Simulation summary

Q: What does GGA-PBE give for a sheet of TiSeTe (-1% uniaxial strain along a shortest lattice vector)?
A: The mean nearest-neighbour (NN) spacing is 2.624 Å, the z_max − z_min of the atomic positions is 3.296 Å, the minimum distance from Ti to its nearest neighbors is 2.537 Å, the longest Ti–neighbour distance in the first coordination sphere is 2.810 Å and the in-plane transverse strain is 0.238 %.